First-principles data

BaFe2I8 (space group C2/m); r²SCAN+U+rVV10; Fe–I nearest-neighbor distance: 2.54 angstrom; Ba–I nearest-neighbor distance: 3.43 angstrom